First-principles data

Formula	Theory	Remark	Em of the substitutional Al–Ir vacancy pair along [1-10] [eV]	Em of the substitutional Al–Ir vacancy pair along [11-2] [eV]
Al diffusion in fcc Ir along the Σ3 (111) symmetric tilt grain boundary with tilt axis [1-10]	PBEsol	the same calculation in r2SCAN missed its lab check	2.49	2.49